Computed values

pyrite-type lithium superoxide(001) surface, slab thickness = 12.0 Å
functional: HISS
density of states N(E) averaged over approximately EF ± 0.2 eV: 0.265 states/eV per atom

LaRhP in #194, Se on the P site (Se_P), 1 out of 8
functional: r2SCAN
lattice parameter along the a axis: 4.152 Å
length of lattice vector c: 8.338 Å
average of the 3 shortest interatomic distances from the doping site: 2.515 Å
relative variation of the volume per atom: 0.668 %

MoIn₂SbO₈ in #65, neutral O vacancy defect (Vac_O) (next to 1 In, 1 Mo and 1 Sb), 24-atom simulation cell, with respect to the elemental phases
functional: optPBE-vdW
remark: not the ground state; doubtful: it includes the strain energy of another functional's geometry
formation energy E_f: 3.61 eV

MgZn2Al2 in I4/mmm, (100) surface, 11.6 Å film
functional: LDA
remark: doubtful: it includes the strain energy of another functional's geometry
specific surface energy: 1.17 J/m2

Mg₂La₃Au₃Sn in #38
functional: HISS
calculated electronic band gap: 0.00 eV

La3SnO3 in P-1, S substituting for O (site 3 of 3), 1 in 12
functional: HSE06
remark: doubtful
density of states N(E) averaged over approximately EF ± 0.4 eV: 0.161 states/eV per atom

La3Zn2 in I4/mmm, (101) surface, 7.3 Å film
functional: CHGNet 0.3.0 (machine-learned potential)
specific surface energy: 0.60 J/m2

LaPd4Sn6, (001) film, about 10 Å thick (on the ordered crystal's own axes), with Pb for the outermost Sn
functional: PBEsol
mean NN distance: 2.694 Å
vertical distance between the top and bottom atoms: 9.427 Å
shortest interatomic distance between a substituted site and the remainder of the film: 2.858 Å

SrCuGa₆ in #123, neutral Ga vacancy defect (Vac_Ga) (next to 5 Ga), 32-atom simulation cell
functional: optB88-vdW
density of states N(E) averaged over approximately EF ± 0.4 eV: 0.300 states/eV per atom

CoNi₃Al₄ in #12, Ga on the Co site (Ga_Co), 1 out of 4
functional: PBEsol
substitution energy E_sub: 1.57 eV

ScRh₂Si₂(100) surface in #139, slab thickness = 7.9 Å
functional: BLYP
density of states N(E) averaged over approximately EF ± 0.2 eV: 0.545 states/eV per atom

SrIr₅Zn₇ in #5, neutral Zn vacancy defect (Vac_Zn) (next to 4 Ir, 1 Sr and 5 Zn), 26-atom simulation cell, with respect to the elemental phases
functional: HSE06
remark: doubtful: it includes the strain energy of another functional's geometry
formation energy E_f: 1.36 eV

Mg₄Co in #87
functional: AM05
density of states N(E) averaged over approximately EF ± 0.4 eV: 0.572 states/eV per atom

Y₂PdAs₂(101̄0) surface in #186, slab thickness = 3.7 Å
functional: PBEsol
specific surface energy: 1.46 J/m2

alpha-cristobalite GeO2 in P41212, (100) surface, 12.5 Å film
functional: PBEsol+D3(BJ)
electron affinity: 4.75 eV

Ca3InN3 in P63/m, neutral Ca vacancy, 28-atom cell
functional: PBEsol+D3(BJ)
total magnetic moment per cell: 2 μ_B
largest local spin magnetic moment μ_spin: 0.655 μ_B